trigonal Hf2NbSe3Te3 [P3m1] (-1% (0001) biaxial strain) was studied in r²SCAN+rVV10, where its volume equals 26.3 Å³ per atom.